Simulation summary

| crystal | system | theory | remark | separation between the Y under attack and the departing O [Å] | Y–Cl distance (attacked atom to the molecule's Cl) [Å] | separation between the incoming molecule's Cl and the transferred H [Å] | internuclear distance r from the migrating H to the leaving-group O [Å] |
|---|---|---|---|---|---|---|---|
| amorphous Y2O3 | reaction Y-O + HCl → Y-Cl + H-O of one molecule with one Y-O bond, at one 2.22 Å bond picked as typical, with the attacked Y bonded to 6 O, and the leaving O to 4 Y at angles of 104°, 106° and 135° to the bond, in the product | r2SCAN+rVV10 | a learned potential made the glass; other bonds change too; the molecule falls apart with no barrier; the attacked bond doesn't fully break | 2.38 | 3.08 | 2.08 | 0.98 |